| Formula | Space group | Case | Functional | Bulk modulus K [GPa] |
|---|---|---|---|---|
| Al5InPSb5 | P3m1, #156 | keeping the InGa5PSb5 lattice | GGA-PBEsol | 59 |
| SnHfS2Se2 | P2/m, #10 | - | r2SCAN+D3(BJ) | 34 |